Calculated properties

formula; symmetry; system; method; remark; work function φ [eV]
Hf2RuSi2(010); No. 12; 8.0 Å film; DFT-HSE06; -; 4.4
SrCaAuN; Cmcm; (001) surface, 9.8 Å film; DFT-PBEsol; -; 3.1
Bi2HgSn; -; (11-20) surface slab, about 9 Å thick ({110} on the underlying cubic axes), with Cd for the outermost Hg; HISS; -; 4.4
Ag7Zn2Ga2; Imm2; (010) surface, 11.7 Å film; DFT-r2SCAN; -; 4.2
Au8Pd(110); No. 139; 12.2 Å film; DFT-PBEsol; -; 5.3
Co2NiRh(110); No. 99; 7.2 Å film; DFT-r2SCAN; -; 4.6
IrRh3; -; (111) surface slab, about 11 Å thick, with Pt for the outermost Ir; DFT-HSE06; -; 5.1
MoPd4; R-3m; (10-11) surface, 4.7 Å film; DFT-r2SCAN; -; 4.8
CCrGeMn2(100); No. 140; 7.8 Å film; DFT-r2SCAN; doubtful; 3.8
Al8CuRu3(010); No. 71; 8.3 Å film; HISS; doubtful; 3.1
CoNi3Sc4(110); No. 123; 4.4 Å film; DFT-PBEsol; -; 3.3
Cu4MoPt5(110); No. 123; 7.8 Å film; DFT-PBEsol; -; 5.2
Pt2AgB; P21/m; (110) surface, 12.5 Å film; DFT-HSE06; -; 5.0
Al3Sc5(100); No. 139; 10.9 Å film; DFT (LDA); -; 3.6
BiSb2Te4; No. 166; nanosheet, 2 layers; BEEF-vdW; -; 4.5
IrTiV2(110); No. 40; 9.8 Å film; DFT-PBEsol; -; 4.1